Calculated properties

compound & symmetry & functional & volume per atom [Å^3/atom] \\
\hline
CN & Pnnm & MS-PBEl & 6.2 \\
Mn2Ag3Al & P4mm & PET-OMat-S (machine-learned potential) & 16.1 \\